Calculated properties

1. dissociation of [Si(H2SiO4)(OH)3]⁻ into [SiO(H2SiO4)(OH)2]²⁻ and H⁺ in water, ligand, in any protonation state: silicate: LC-ωPBE-D3(BJ)/SMD//B3LYP-D4 with no outer waters and a literature proton hydration energy (remark: the same calculation in ωB97M-V/SMD missed its lab check; the method's mean absolute error on like measurements is 4.1 log units) pKa at 25 °C 17.9